DFT (r2SCAN) run on Mn substituting for Si at the coincidence interface of tetragonal MoSi2(110) with N-terminated TiN(111), substituting for Si 0.9 Å from the interface plane, one solute atom per 0.71 nm², matched at 4:9 surface cells, rotated by 0.1°, TiN strained by 0.9% and 0.6% (remark: not checked against measurements; an idealized interface, with no sites tried inside the TiN; the solute relaxes over 1 Å off that site) finished: segregation energy from substitutional solution in the MoSi₂ bulk (negative when the solute is bound) = -0.95 eV